{"formula": "SiCl4(ads) → SiCl3(ads) + Cl(ads) on the W(110) surface", "xc": "RPBE//rev-vdW-DF2", "remark": "the saddle is mainly another motion than the bond's breaking; the reactant is unbound in this method, so this means little", "forward activation barrier from the adsorbed reactant [eV]": 0.14}
{"formula": "orthorhombic La11Ni4In9", "sg": "Cmmm", "case": "r²SCAN geometry, c < a < b setting", "xc": "HSE06 + Boltzmann transport with a constant relaxation time", "remark": "the same calculation in r2SCAN missed its lab check on Hall coefficients for a constant mean free path; the mean Hall coefficient's sign depends on the scattering that is assumed; may not be converged; so anisotropic that a polycrystal's value can lie far from the mean", "ordinary low-field Hall coefficient RH for B ∥ a at 295 K (negative for electrons) [×10⁻¹⁰ m³/C]": -8.31, "ordinary low-field Hall coefficient RH for B ∥ b at 295 K (negative for electrons) [×10⁻¹⁰ m³/C]": -7.27, "ordinary Hall coefficient R0 in the low-field limit (T = 295 K, H ∥ c, negative for electrons) [×10⁻¹⁰ m³/C]": -17.9, "direction-averaged ordinary low-field Hall coefficient RH at 295 K (negative for electrons) [×10⁻¹⁰ m³/C]": -11.2}
{"formula": "4H-SiC", "sg": "P63mc", "case": "interstitial Rh, net spin moment: 0 μB for charge +3, 1 μB for charge +2", "xc": "HSE06", "remark": "such values missed their lab check", "spectral width of the emission at T = 0 K (e⁻ capture, initial q = +3) [eV]": 0.35}
{"formula": "shorted FeCAP made of (001)-oriented Pca21 Hf0.5Zr0.5O2 and W(110) electrodes", "case": "8 cation layers thick, ordered alloy, bcc W strained to match the film, abrupt interfaces, single domain, polarization relative to cubic fluorite, 1/2 extra O per outermost cation at the top interface, P pointing toward that interface", "xc": "r2SCAN+rVV10", "remark": "not checked against measurements", "out-of-plane zero-field polarization of the structure at the film center, relative to cubic fluorite [μC/cm2]": 53.9, "dielectric displacement at the film centre [μC/cm2]": 53.6, "out-of-plane strain ε33 at the film's midplane (reference: bulk at the same in-plane lattice) [%]": -0.1, "bulk value of the average out-of-plane cation–anion polar shift [angstrom]": 0.29}
{"formula": "N-doped 4H-SiC (P6₃mc, 1.3×10²¹ cm⁻³, 2.78% of C sites substituted)", "case": "periodic supercell, dopant charge state q = 0, h site next to 4 Si, undoped r2SCAN cell parameters, site point group 3m, SOC not included", "xc": "LAK on r2SCAN geometries", "remark": "the same calculation in HSE06 missed its lab check; another form is close in energy, and other methods may prefer it", "theoretical shift in band-gap energy when the undoped host is given as many electrons, balanced by a uniform positive background charge [eV]": -0.034, "conductivity effective mass of the undoped host with an equal electron concentration in jellium [m₀]": 0.454, "unscreened ωp of the jellium-compensated pristine host at equal electron concentration [eV]": 2.02}
{"formula": "Zr adatom on Al-terminated D023 Al3Zr(112)", "case": "ideal bulk truncation, energetically most favorable termination", "xc": "PBEsol", "remark": "the same calculation in r2SCAN missed its lab check on pure metals' adatoms; a lower path may exist; uses lower magnetic states in which it wasn't relaxed", "Em (⊥ [-110]) [eV]": 1.93, "effective diffusion barrier across [-110], formation energy plus migration barrier, stoichiometric crystal at 300 °C [eV]": 3.73}
{"formula": "cleavage of the RuCl(CO)3–Cl bond in gas-phase RuCl2(CO)3", "xc": "B2GP-PLYP-D3(BJ)//ωB97X-D3(BJ)", "remark": "not checked against measurements", "bond dissociation energy D_0 [eV]": 3.02}
{"formula": "gaseous Ta(NtBu)Br2", "case": "name: dibromo(tert-butylimido)tantalum", "xc": "B2GP-PLYP-D3(BJ)//ωB97X-D3(BJ)", "remark": "not checked against measurements; a ground state's spin is unsure", "EA_adiab [eV]": 1.41, "anion vertical detachment energy [eV]": 1.45}